## CoMgSr3O6 in R-3c
r2SCAN+U results
volume: 12.8 A^3/atom

## SbO2F in Pnma
r2SCAN+rVV10 results
total magnetic moment per atom: 0.00 μ_B/atom

## RbNdTe4 in P4/nbm
HSE06 results
remark: 4f levels left out
calculated Eg: 0.81 eV

## ScLiSi2O6 pyroxene in C2/c
r2SCAN results
electronic dielectric permittivity εel (r2SCAN meta-GGA): 2.97

## Ca2PI in R-3m
HSE06 results
calculated minimum direct energy gap: 2.73 eV

## GaTlCs2Cl6 in Fm-3m
r2SCAN+rVV10 results
total magnetic moment per atom: 0.00 μ_B/atom

## SnNi3Li2O8 in C2/m
r2SCAN+U results
crystallographic density Dx: 5.10 g cm⁻³
formation energy ΔEcp relative to the most competing phases: 40 meV/atom

## Os4YLaP4 in P4/mmm
r2SCAN results
volume: 16.9 A^3/atom

## Mn3Rb2Te4 in C222
r2SCAN+rVV10 results
maximum on-site magnetic moment: 4.31 Bohr magnetons
magnetisation μ0M: 0.20 T
E(lowest non-FM order) − E(FM): -241 meV per magnetic atom

## aluminum monoselenide in R3m, start: r²SCAN
GW (G0W0 from r2SCAN) results
calculated Eg: 2.41 eV

## molybdenum sulfide selenide in R-3m
r2SCAN+D4 results
total magnetic moment per atom: 0.00 μ_B/atom

## RuLuGe in Pnma
r2SCAN results
crystallographic density Dx: 10.84 g cm⁻³
E_coh per atom: 5.59 eV atom⁻¹
DOS at EF: 0.77 per eV per atom